DFT results

compound  space group  system  functional  remark  result
Br + Zr system (two neutral atoms in free space)  -  lowest state found, referenced to the free atoms  scalar-relativistic CCSD(T)  not checked against measurements  potential energy of interaction with the atoms 0.4 Å apart 4128.6 eV; potential energy of interaction with the atoms 0.45 Å apart 2992.9 eV; potential energy of interaction with the atoms 0.5 Å apart 2203.2 eV; potential energy of interaction with the atoms 0.6 Å apart 1171.9 eV; potential energy of interaction with the atoms 0.7 Å apart 678.3 eV; potential energy of interaction with the atoms 0.8 Å apart 422.3 eV
amorphous InGaZnO4 with 6.9 OH per nm²  -  reaction O-H* + SiCl4 → O-SiCl3* + HCl (first ligand exchange), 1.16 nm² cell  transition-state theory on RPBE//r2SCAN+rVV10  r2SCAN+rVV10 missed its lab check on barriers; a higher saddle may lie on the way; one patch of a glass that a learned potential made  log10(r/s⁻¹) per free site from the gas at 1 Torr and 400 °C -3.4
O-vacancy defect near the SiO2–4H-SiC(11-20) interface  -  interface 2, depth 4.7 Å into a-SiO2, 2 silicon neighbors  HSE06 hybrid DFT  one site in one model; a metastable level; not converged with the cell's size; this method missed its lab check; includes rebonding  configuration-coordinate difference ΔQ between the +2 and +1 charge states 12.5 amu^½ Å
surface reaction CH3OH(ads) + Br(ads) → CH3O(ads) + HBr(ads) on Mo(321)  -  -  RPBE//rev-vdW-DF2  -  activation energy relative to the separately adsorbed reactants 1.28 eV
fluorinated monoclinic HfO2(-111), with 18.3 F per nm²  -  reaction Hf* + 4 F* + 3 SiBr4(g) → Hf vacancy + HfFBr3(g) + 3 SiFBr3(g) at a top Hf atom (originally bonded to already come out onto the surface, 6.3 Å from its site, and has 6 F), in a rebuilt form of the surface, 1.31 nm² cell  r2SCAN+rVV10  this method missed its lab check on which materials etch; the surface has many rebuilt forms, and lower ones may exist; the surface is metastable, as it has a lower form  overall reaction energy per removed atom 1.76 eV
H-covered 4H-SiC(000-1) with bilayer steps  -  reaction SiH2Cl2(g) + H* → SiH2Cl* + HCl(g) (exchange with a surface group; the two bonds swap partners) at a surface Si atom at a step's edge, 2.62 nm² cell  transition-state theory on HSE06-D3(BJ)//r2SCAN+rVV10  not checked against measurements; a higher saddle may lie on the way  log10(rate/s⁻¹) per free site from the gas at 1 Torr, 1100 °C -4.6; log10(rate/s⁻¹) per free site from the gas at 1 Torr, 1350 °C -3.4; log10(rate/s⁻¹) per free site from the gas at 1 Torr, 1600 °C -2.5; log₁₀ of the first-order rate constant for reaction from the adsorbed state, in s⁻¹, at 1100 °C 3.7; log₁₀ of the first-order rate constant for reaction from the adsorbed state, in s⁻¹, at 1350 °C 5.1; log₁₀ of the first-order rate constant for reaction from the adsorbed state, in s⁻¹, at 1600 °C 6.1
second transition state in the aqueous cleavage of the Si-N bond of Si(NH2)F2-N(SiH3)2 (a cluster model of silicon nitride) by F⁻  -  3 further explicit waters, etchant at 1 mol/L, associative path; at this point: Si-O forms and 2 H transfers  B3LYP-D4/C-PCM  -  silicon–nitrogen separation along the bond to the leaving group 1.818 angstrom; magnitude of the unstable-mode frequency 769 1/cm; forming Si–O bond distance 2.048 angstrom; ∠(incoming group···central atom–leaving group) 86 deg
amorphous SiOCN network in which 11% of the atoms are hydrogen (simulation cell Si40O40N18C10H14)  -  one Ne atom, at rest in the lowest-energy site of one cell, centered 2.88 Å from the nearest atom of the pristine glass, shortest contact Ne–H 2.87 Å  r2SCAN+rVV10  the glass is a bond-switching model  net charge on the Ne atom by Bader partitioning -0.01 e; greatest distance moved by any atom of the glass 0.05 angstrom; energy cost of deforming the glass 0.00 eV
dehydrated a-SiO2 (1.4 free OH nm⁻², strained and exposed Si)  -  tricarbonyl(trimethylenemethane)ruthenium adsorbed, 1.45 nm² of surface per supercell  r2SCAN+rVV10  not checked against measurements; one patch of a glass that a learned potential made; the slab has a lower form  adsorption energy for molecular (undissociated) adsorption, negative if favorable -0.71 eV
amorphous Al2O3 with 7.2 OH per nm²  -  reaction [C5H7O2]* + AlMe2(OiPr) → Me* + [C5H7O2]AlMe(OiPr)* (AlMe2(OiPr) = isopropoxodimethylaluminium) at a full inhibitor layer of acetylacetone (enol) (bound by Hacac + OH* → C5H7O2* + H2O; 3.6 per nm²), less one molecule per cell,, 1.11 nm² cell, gas at 10 Pa  transition-state theory on rev-vdW-DF2//r2SCAN+rVV10  not checked against measurements; a higher saddle may lie on the way; one patch of a glass that a learned potential made; the slab has a lower form; with estimated vibrations  log10 of the rate constant from the adsorbed state in s⁻¹ at 250 °C 0.5
amorphous In-Ga-Zn oxide (In:Ga:Zn = 1:1:4)  -  Zn atom (bonded to 4 O; 3.27 Å from the defect) at an O vacancy holding two H (charge +2; as one H on metal and a hydroxyl; the missing O was bonded to 1 Ga and 2 Zn; nearest metals Ga at 1.8 Å, Zn at 1.9 Å, Zn at 2.9 Å, Ga at 3.3 Å and Zn at 3.4 Å)  LAK on r2SCAN geometries  such values missed their lab check; a learned potential made the glass  ⁶⁷Zn quadrupolar coupling constant C_Q 26.6 MHz
gaseous PMe2(NHMe)⁺  -  doublet, cation of: dimethyl(methylamino)phosphine  ωB97X-D3(BJ)  -  ZPE correction 3.579 eV
monoclinic YAl3N4  Cm  aluminum-site tantalum, atomically ordered alloy, substitution at the 2a Wyckoff site, 4 neighbouring N atoms, average site–N distance 1.95 Å  DD-RSH-CAM  -  distance between Ta and its nearest neighbor N in the +2 charge state 1.90 angstrom; off-center distance of the Ta dopant, charge state +2 0.05 angstrom; distance between Ta and its nearest neighbor N in the +1 charge state 1.93 angstrom; off-center distance of the Ta dopant, charge state +1 0.15 angstrom; distance between Ta and its nearest neighbor N in the 0 charge state 1.93 angstrom; off-center distance of the Ta dopant, charge state 0 0.24 angstrom
reaction Al(acac)(CH3)* → Al(acac)* + CH3* on Al/Ir-terminated IrAl(110)  -  acac: acetylacetonate  harmonic transition-state theory on rev-vdW-DF2  this method missed its lab check on barriers  log10(k1/s⁻¹), forward step, T = 200 °C 5.5; log10(k1/s⁻¹), forward step, T = 300 °C 7.2; log10(k1/s⁻¹), forward step, T = 400 °C 8.4; base-10 logarithm of the per-site reverse rate constant in s⁻¹ at 300 °C and unit coverages 6.7
polar o-Hf0.5Zr0.5O2 with 6.25% of the cations replaced by Al and 1.56% of the O sites left vacant as compensation  -  lattice-matched to the polar phase's (001) plane under 0% biaxial strain, own minimum-energy orientation, cation disorder from a single Hf15Zr15Al2O63 SQS  r2SCAN+rVV10  -  ECN(Al) 5.0; average bond length of Al 1.901 angstrom; ECN(Hf) 6.6; average bond length of Hf 2.126 angstrom; ECN(Zr) 6.5; average bond length of Zr 2.135 angstrom
CH2NH2 adsorbed on Al/Rh-terminated RhAl(110)  -  -  rev-vdW-DF2  this method missed its lab check  formation energy w.r.t. CH4(g) + NH3(g) + H2(g) 0.63 eV